Simulation summary

| compound | symmetry | system | functional | remark | result |
|---|---|---|---|---|---|
| ZnCdS$_{2}$ | P3m1 | under biaxial strain of +1% in the (0001) plane | DFT-LDA | - | directional harmonic mean hole mass ⟨1/m$_{h}$*⟩⁻¹ 0.385 m_e; E$_{strained}$ − E$_{unstrained}$ 1.437 meV per atom; mean in-plane normal stress in the tension-positive convention 1.220 GPa |
| Cd$_{2}$PbSSe$_{2}$ | Imm2 | - | WC | doubtful | directional harmonic mean hole mass ⟨1/m$_{h}$*⟩⁻¹ 1.270 m_e |
| ZnCd$_{2}$BeSe$_{4}$ | Pm | - | revPBE | - | directional harmonic mean hole mass ⟨1/m$_{h}$*⟩⁻¹ 0.308 m_e |
| Pb$_{2}$ScKO$_{6}$ | Amm2 | using the KScTi$_{2}$O$_{6}$ cell parameters | DFT (PBE) | doubtful | directional harmonic mean hole mass ⟨1/m$_{h}$*⟩⁻¹ 1.399 m_e |